DFT results

At the r2SCAN+D3 level, BiTaO4 (bismuth orthotantalate) (space group No. 15) shows a total bandwidth of hyperbolic dispersion of 525 1/cm and a lowest optical phonon frequency of 29 1/cm.